Calculated properties

rhombohedral Na₄LiPa₃S₈ (space group R3̄m, rhombohedral); r2SCAN; calculated band gap Eg of the nonmetallic spin channel: 3.01 eV
orthorhombic Mg₅Rh₃ (space group Cmmm, orthorhombic); r2SCAN; nearest-neighbour Mg–Rh distance: 2.63 angstrom; minimum Mg–Mg interatomic distance: 2.73 angstrom
orthorhombic SnTe (space group Cmcm, orthorhombic); r2SCAN+rVV10; Re εr at 633 nm wavelength: -8.0; Im(ε) at 633 nm: 38
DyOs2Si2 (space group I4/mmm); r2SCAN; electron occupation of the 5d subshell per dysprosium atom: 2.1; DOS-weighted average of E − EF over occupied Dy 5d states: -2.93 eV; electron occupation of the 5d subshell per osmium atom: 7.3; DOS-weighted average of E − EF over occupied Os 5d states: -2.70 eV; electron occupation of the 3p subshell per silicon atom: 2.8; DOS-weighted average of E − EF over occupied Si 3p states: -4.02 eV
monoclinic KAgCd₂Br₆ (space group C2/c, monoclinic); r2SCAN+rVV10; mean Bader atomic volume of potassium: 21.0 Å³; mean Bader atomic volume of silver: 24.3 Å³; mean Bader atomic volume of cadmium: 21.3 Å³; mean Bader atomic volume of bromine: 39.2 Å³
trigonal AgZnScF₆ (space group P3̄1c, trigonal); r2SCAN; mean Bader atomic volume of silver: 20.5 Å³; mean Bader atomic volume of zinc: 8.7 Å³; mean Bader atomic volume of scandium: 8.2 Å³; mean Bader atomic volume of fluorine: 15.1 Å³
triclinic C₁₃H₁₅Cl₂NO₂ (space group P1̄, triclinic); r2SCAN+rVV10 shifted to the HSE06 gap; calculated absorption onset relative to the band gap: 0.07 eV; direct-transition absorption onset at α = 10 × 10⁴ cm⁻¹: 3.00 eV; direct absorption coefficient at 589 nm: 0.00 per μm; limiting efficiency of a 0.5-micrometre-thick solar cell based on the direct absorption spectrum: 8.7 %
trigonal Nb₃SeI₃Br₄ (space group P3m1, trigonal); r2SCAN+rVV10 shifted to the HSE06 gap; n(0): 2.80; high-frequency dielectric constant: 7.86; refractive index at a wavelength of 589 nm: 3.22; birefringence in the long-wavelength limit: 0.446; Δn(589 nm): 0.188; direct-transition absorption onset at α = 1 × 10⁴ cm⁻¹: 1.48 eV